First-principles data

compound & symmetry & system & theory & atomic volume [Å3/atom] \\
\hline
orthorhombic In2B2NAs3 & Amm2 & at 9 gigapascals & HSEsol & 15.5 \\
Co5Al & P-62m & +2% biaxial strain in the (0001) plane & PET-OMat-S (machine-learned potential) & 11.5 \\
monoclinic Nb4CoPt3Al4 & Pm & - & DFT-r2SCAN & 15.5 \\
trigonal RuCu2Al3 & P-3m1 & - & SevenNet-l3i5 (machine-learned potential) & 13.3 \\